clean Si(100)-p(2×2) buckled-dimer surface after addition of 8.5 Br atoms per nm², recoil ejection of Br from the surface, kick along the outward normal to the Br atom, which has 1 Br-Si bond to the surface and is outermost, 1.18 nm² cell at 0 K, one trajectory after a recoil of 3.668 eV, the departing fragment being the kicked atoms with any ligands that hung on them, less any that have broken away / r²SCAN molecular dynamics / kinetic energy of the departing fragment along the normal (at 356.63 fs) 0.10 eV / kinetic energy of the departing fragment along the normal (at 436.13 fs) 0.09 eV